DFT results

Calculations on Mo((CH3)3CN)2(N(CH3)2)2 adsorbed on Mo(321) precovered with 5.4 Al per nm² (1.67 nm² cell) with rev-vdW-DF2 yield a q_ads (Bader) of -2.00 e, a ΔΦ (after minus before adsorption) of -1.04 eV and an ω_max of the adsorbate (harmonic) of 3115 1/cm.
Calculations on cyclo[C(CH)CH(O)CHCCCH] adsorbed on Ru(10-11) with rev-vdW-DF2 yield a q_ads (Bader) of -1.48 e, an adsorption-induced work function change at a coverage of one adsorbate per 0.93 nm² of -0.47 eV and an ω_max of the adsorbate (harmonic) of 3045 1/cm.
Calculations on Zr(NEtMe)4 adsorbed on α-cristobalite SiO2(101) with 2.4 OSiMe3 and 2.4 OH per nm² (molecular adsorption, coverage 0.61 nm⁻²) with r²SCAN+rVV10 (remark: one of several forms of this termination) yield an adsorbate net charge from Bader analysis of 0.01 e and an E_vac(after adsorption) − E_vac(before adsorption) of 0.08 eV.
With rev-vdW-DF2, we obtain for CH2C(O)CHC(CH2)O on Rh(111) with 6.0 preadsorbed CO per nm² (1.01 nm² surface supercell) a q_ads (Bader) of -0.55 e, a ΔΦ (after minus before adsorption) of -0.56 eV and an ω_max of the adsorbate (harmonic) of 3111 1/cm.
With r²SCAN+rVV10, we obtain for ZrCp(NMe2)3 adsorbed on TiN(111), with a full layer of O in the places of the next N, and H on one O in three (coverage 0.62 per nm², intact) (remark: an idealized termination; at best metastable, as a reacted form is lower in r2SCAN+rVV10) an adsorbate net charge from Bader analysis of 0.03 e and a change in surface work function due to the adsorbate of -0.02 eV.
Calculations on O2 adsorbed on Ir(111) precovered with 1.9 acac per nm² (1.61 nm² cell, acac: acetylacetonate) with rev-vdW-DF2 (remark: an adsorbed state may be short-lived) yield a q_ads (Bader) of -0.81 e, a ΔΦ (after minus before adsorption) of 0.13 eV and an ω_max of the adsorbate (harmonic) of 612 1/cm.
Calculations on atomic H adsorbed on Si(100)-(2×1), with one F on each dimer atom (coverage 0.85 per nm²) with r²SCAN+rVV10 (remark: a bond of the surface opens) yield an adsorbate net charge from Bader analysis of -0.68 e, an E_vac(after adsorption) − E_vac(before adsorption) of -0.18 eV and an absolute net spin population of the adsorbate from Hirshfeld analysis of 0.02 μ_B.